DFT results

Within r2SCAN+D3(BJ)-ATM, the (11-20) surface of Ga2BSbAs2 (P3m1) (5.8 Å film) is found to have an electron affinity (EA) of 4.9 eV.
A substitutional bromine impurity in elemental selenium (Se) (P3121) (1 in 27) was studied in PBE+D3(BJ), where its substitution energy E_sub equals 0.5 eV.
Ge3SSeTe (P3m1) was studied in HSE03, where its calculated lowest direct bandgap equals 0.709 eV.
The (010) surface plane of ZrTiSi4 (zirconium titanium silicide) (Amm2) (3.6 Å film) was studied in LDA, where its near-Fermi-level density of states (DOS, window half-width ≈ 0.2 eV) equals 1.021 states/eV per atom.
Within r²SCAN, the (110) surface plane of TiTaSi4 (titanium tantalum silicide) (F222) (4.1 Å film) is found to have a near-Fermi-level density of states (DOS, window half-width ≈ 0.2 eV) of 0.474 states/eV per atom.
Within PBEsol, a neutral vacant antimony site (5-fold site) in SrCu2Sb2 (strontium copper antimonide) (P4/nmm) (30-atom cell) is found to have an average outward movement of the atoms coordinating the defect site of -0.352 Å and a maximum atomic displacement in the host lattice of 0.461 Å.
Within PET-OMAD-S (machine-learned potential), Os2P2NCl (010) (Pc) (5.6 Å film) is found to have a specific surface energy of 0.4 J m⁻².
AlGa3N4 (aluminum gallium nitride) (Pm-3m) was studied in PBEsol (remark: doubtful), where its mean clamped-ion dielectric constant equals 7.270 and its static refractive index n(0) averaged over directions equals 2.696.